{"formula": "Ba3GaN3", "sg": "P63/m", "case": "(0001) surface, 5.7 Å film", "xc": "PBEsol", "surface energy [J/m2]": 0.37}
{"formula": "AsIn3PSb", "sg": "Imm2", "case": "(010) slab, thickness t = 8.9 Å", "xc": "r2SCAN", "calculated smallest direct gap [eV]": 0.905}